DFT results

According to r2SCAN, Ca<sub>2</sub>PdAu<sub>6</sub> (space group P-3m1) has an electric field gradient (EFG) V<sub>zz</sub> at gold nuclei of -20.2 ×10²¹ V/m², a η of the EFG at Au of 0.57, an Au quadrupolar coupling constant C<sub>Q</sub> (absolute value) of 267 MHz and a highest zero-field quadrupole resonance frequency of the Au nuclei of 141 MHz.

According to r2SCAN with HSE06 band edges, kyanite-type Al2GeO5 (space group P-1) has a depth of the n-type pinning level below E<sub>C</sub> of 1.66 eV.